{"formula": "intermetallic CaScPd₆", "sg": "P4/mmm", "xc": "DFT-r2SCAN", "magnitude of the Sc quadrupole coupling constant [MHz]": 1.05, "highest Sc NQR frequency [MHz]": 0.224}
{"formula": "vanadyl trifluoride (VOF₃)", "sg": "P2₁2₁2₁", "xc": "r2SCAN+rVV10", "magnitude of the O quadrupole coupling constant [MHz]": 1.54, "highest O NQR frequency [MHz]": 0.428}
{"formula": "MoMn₂GeN", "sg": "P4/mbm", "xc": "DFT-r2SCAN", "magnitude of the Mn quadrupole coupling constant [MHz]": 36.1, "highest Mn NQR frequency [MHz]": 9.90, "principal component of the electric field gradient at the germanium site [×10²¹ V/m²]": 5.68, "(V_xx − V_yy)/V_zz at the Ge site": 0.45, "magnitude of the Ge quadrupole coupling constant [MHz]": 26.9, "highest Ge NQR frequency [MHz]": 4.41}
{"formula": "BaAuBi", "sg": "P63/mmc", "xc": "r2SCAN+rVV10", "magnitude of the Bi quadrupole coupling constant [MHz]": 646, "highest Bi NQR frequency [MHz]": 108}
{"formula": "Zn₂InCr₃S₈ (zinc indium chromium sulfide)", "sg": "R3̄m", "xc": "DFT-r2SCAN", "magnitude of the In quadrupole coupling constant [MHz]": 30.0, "highest In NQR frequency [MHz]": 5.00, "principal component of the electric field gradient at the chromium site [×10²¹ V/m²]": 1.41, "(V_xx − V_yy)/V_zz at the Cr site": 0.21, "magnitude of the Cr quadrupole coupling constant [MHz]": 5.10, "highest Cr NQR frequency [MHz]": 2.57}
{"formula": "RbBeInCl4", "sg": "P21/m", "xc": "r2SCAN+rVV10", "magnitude of the Be quadrupole coupling constant [MHz]": 0.062, "highest Be NQR frequency [MHz]": 0.032, "principal component of the electric field gradient at the indium site [×10²¹ V/m²]": 1.91, "(V_xx − V_yy)/V_zz at the In site": 0.79, "magnitude of the In quadrupole coupling constant [MHz]": 35.7, "highest In NQR frequency [MHz]": 5.64}
{"formula": "CeLu3Ru3", "sg": "R3m", "xc": "DFT-r2SCAN", "magnitude of the Ru quadrupole coupling constant [MHz]": 146, "highest Ru NQR frequency [MHz]": 43.3}
{"formula": "Y₄GeSb₂As", "sg": "P2/m", "xc": "r2SCAN+rVV10", "magnitude of the As quadrupole coupling constant [MHz]": 4.45, "highest As NQR frequency [MHz]": 2.41}
{"formula": "Y₂CoGa₄Ge₂ (yttrium cobalt gallium germanide)", "sg": "I4/mmm", "xc": "DFT-r2SCAN", "magnitude of the Ge quadrupole coupling constant [MHz]": 19.3, "highest Ge NQR frequency [MHz]": 3.22}
{"formula": "C₉H₁₁NO₃S", "sg": "P2₁/m", "xc": "r2SCAN+rVV10", "magnitude of the S quadrupole coupling constant [MHz]": 32.0, "highest S NQR frequency [MHz]": 18.4}
{"formula": "Cd₂FePuO₆ (cadmium iron plutonium oxide)", "sg": "R3̄", "xc": "r2SCAN+U", "magnitude of the O quadrupole coupling constant [MHz]": 2.58, "highest O NQR frequency [MHz]": 0.755}
{"formula": "intermetallic Sr₈PdGa₂", "sg": "C2/m", "xc": "r2SCAN+rVV10", "magnitude of the Ga quadrupole coupling constant [MHz]": 12.4, "highest Ga NQR frequency [MHz]": 6.46}
{"formula": "intermetallic CoNiSn₆", "sg": "C2/m", "xc": "DFT-r2SCAN", "magnitude of the Ni quadrupole coupling constant [MHz]": 5.39, "highest Ni NQR frequency [MHz]": 2.70}
{"formula": "KHTeOF₄", "sg": "P2₁", "xc": "DFT-r2SCAN", "magnitude of the H quadrupole coupling constant [MHz]": 0.241, "highest H NQR frequency [MHz]": 0.187, "principal component of the electric field gradient at the tellurium site [×10²¹ V/m²]": -57.7, "(V_xx − V_yy)/V_zz at the Te site": 0.06, "principal component of the electric field gradient at the oxygen site [×10²¹ V/m²]": -13.1, "(V_xx − V_yy)/V_zz at the O site": 0.92}
{"formula": "Ni₇ZnSb₂As₂", "sg": "I4/mmm", "xc": "DFT-r2SCAN", "magnitude of the Sb quadrupole coupling constant [MHz]": 52.4, "highest Sb NQR frequency [MHz]": 15.7, "principal component of the electric field gradient at the arsenic site [×10²¹ V/m²]": -8.61, "(V_xx − V_yy)/V_zz at the As site": 0.00, "magnitude of the As quadrupole coupling constant [MHz]": 64.7, "highest As NQR frequency [MHz]": 32.4}
{"formula": "CaLa₂Ru₆P₆ (calcium lanthanum ruthenium phosphide)", "sg": "Immm", "xc": "DFT-r2SCAN", "magnitude of the La quadrupole coupling constant [MHz]": 32.3, "highest La NQR frequency [MHz]": 6.88}
{"formula": "(NO)(SO₃Cl)", "sg": "P2₁/c", "xc": "r2SCAN+rVV10", "magnitude of the S quadrupole coupling constant [MHz]": 11.4, "highest S NQR frequency [MHz]": 5.75, "principal component of the electric field gradient at the chlorine site [×10²¹ V/m²]": 27.5, "(V_xx − V_yy)/V_zz at the Cl site": 0.40, "magnitude of the Cl quadrupole coupling constant [MHz]": 54.4, "highest Cl NQR frequency [MHz]": 27.9}
{"formula": "KBeTiTe3", "sg": "P21/m", "xc": "r2SCAN+rVV10", "magnitude of the Be quadrupole coupling constant [MHz]": 0.152, "highest Be NQR frequency [MHz]": 0.076, "principal component of the electric field gradient at the titanium site [×10²¹ V/m²]": -2.95, "(V_xx − V_yy)/V_zz at the Ti site": 0.56, "magnitude of the Ti quadrupole coupling constant [MHz]": 17.6, "highest Ti NQR frequency [MHz]": 3.65}
{"formula": "Rb₂MnHf₂Se₆ (rubidium manganese hafnium selenide)", "sg": "C2/m", "xc": "r2SCAN+rVV10", "magnitude of the Mn quadrupole coupling constant [MHz]": 2.97, "highest Mn NQR frequency [MHz]": 0.886, "principal component of the electric field gradient at the hafnium site [×10²¹ V/m²]": -1.94, "(V_xx − V_yy)/V_zz at the Hf site": 0.27, "magnitude of the Hf quadrupole coupling constant [MHz]": 158, "highest Hf NQR frequency [MHz]": 33.6}
{"formula": "CaZrB₄ (calcium zirconium boride)", "sg": "P6/mmm", "xc": "DFT-r2SCAN", "magnitude of the Zr quadrupole coupling constant [MHz]": 20.9, "highest Zr NQR frequency [MHz]": 6.27, "principal component of the electric field gradient at the boron site [×10²¹ V/m²]": 0.55, "(V_xx − V_yy)/V_zz at the B site": 0.00, "magnitude of the B quadrupole coupling constant [MHz]": 0.544, "highest B NQR frequency [MHz]": 0.272}
{"formula": "intermetallic Sc₂InAl", "sg": "P4/mmm", "xc": "DFT-r2SCAN", "magnitude of the In quadrupole coupling constant [MHz]": 229, "highest In NQR frequency [MHz]": 38.2, "principal component of the electric field gradient at the aluminum site [×10²¹ V/m²]": -2.62, "(V_xx − V_yy)/V_zz at the Al site": 0.00, "magnitude of the Al quadrupole coupling constant [MHz]": 9.27, "highest Al NQR frequency [MHz]": 2.78}
{"formula": "HfNbCN", "sg": "R3m", "xc": "DFT-r2SCAN", "magnitude of the Nb quadrupole coupling constant [MHz]": 11.8, "highest Nb NQR frequency [MHz]": 1.97, "principal component of the electric field gradient at the carbon site [×10²¹ V/m²]": 0.08, "(V_xx − V_yy)/V_zz at the C site": 0.00, "principal component of the electric field gradient at the nitrogen site [×10²¹ V/m²]": -0.39, "(V_xx − V_yy)/V_zz at the N site": 0.00}
{"formula": "InHfRuO₆ (indium hafnium ruthenium oxide)", "sg": "P4₂nm", "xc": "DFT-r2SCAN", "magnitude of the Hf quadrupole coupling constant [MHz]": 915, "highest Hf NQR frequency [MHz]": 194, "principal component of the electric field gradient at the ruthenium site [×10²¹ V/m²]": -2.27, "(V_xx − V_yy)/V_zz at the Ru site": 0.99, "magnitude of the Ru quadrupole coupling constant [MHz]": 25.2, "highest Ru NQR frequency [MHz]": 6.69}
{"formula": "Rb₂Mn₂US₆ (rubidium manganese uranium sulfide)", "sg": "C2/m", "xc": "r2SCAN+rVV10", "magnitude of the Mn quadrupole coupling constant [MHz]": 6.61, "highest Mn NQR frequency [MHz]": 1.81}
{"formula": "Cu₂InSe₂S", "sg": "Cc", "xc": "DFT-r2SCAN", "magnitude of the S quadrupole coupling constant [MHz]": 7.94, "highest S NQR frequency [MHz]": 3.98}
{"formula": "intermetallic Ta₂Ir₂In", "sg": "P4/mbm", "xc": "DFT-r2SCAN", "magnitude of the In quadrupole coupling constant [MHz]": 5.48, "highest In NQR frequency [MHz]": 0.913}
{"formula": "CaTiO(PO4)", "sg": "C2/c", "xc": "r2SCAN+U", "magnitude of the Ti quadrupole coupling constant [MHz]": 41.4, "highest Ti NQR frequency [MHz]": 8.86, "principal component of the electric field gradient at the phosphorus site [×10²¹ V/m²]": -0.49, "(V_xx − V_yy)/V_zz at the P site": 0.90}
{"formula": "CoGaIO₆", "sg": "P3̄1c", "xc": "DFT-r2SCAN", "magnitude of the Ga quadrupole coupling constant [MHz]": 11.4, "highest Ga NQR frequency [MHz]": 5.72, "principal component of the electric field gradient at the iodine site [×10²¹ V/m²]": 1.76, "(V_xx − V_yy)/V_zz at the I site": 0.00, "magnitude of the I quadrupole coupling constant [MHz]": 29.3, "highest I NQR frequency [MHz]": 8.79}
{"formula": "Ca3LaRhO6", "sg": "R-3c", "xc": "DFT-r2SCAN", "magnitude of the La quadrupole coupling constant [MHz]": 182, "highest La NQR frequency [MHz]": 39.0, "principal component of the electric field gradient at the rhodium site [×10²¹ V/m²]": 3.74, "(V_xx − V_yy)/V_zz at the Rh site": 0.00, "principal component of the electric field gradient at the oxygen site [×10²¹ V/m²]": 8.47, "(V_xx − V_yy)/V_zz at the O site": 0.32}
{"formula": "intermetallic Mg₂Ni₂PtZn₅", "sg": "P4/mbm", "xc": "DFT-r2SCAN", "magnitude of the Ni quadrupole coupling constant [MHz]": 4.26, "highest Ni NQR frequency [MHz]": 2.19}
{"formula": "CaNiRh₂C (calcium nickel rhodium carbide)", "sg": "P4/mmm", "xc": "DFT-r2SCAN", "magnitude of the Ni quadrupole coupling constant [MHz]": 21.6, "highest Ni NQR frequency [MHz]": 10.8, "principal component of the electric field gradient at the rhodium site [×10²¹ V/m²]": -1.02, "(V_xx − V_yy)/V_zz at the Rh site": 0.27, "principal component of the electric field gradient at the carbon site [×10²¹ V/m²]": 0.21, "(V_xx − V_yy)/V_zz at the C site": 0.00}
{"formula": "Y8Zn2In", "sg": "C2/m", "xc": "DFT-r2SCAN", "magnitude of the In quadrupole coupling constant [MHz]": 107, "highest In NQR frequency [MHz]": 17.7}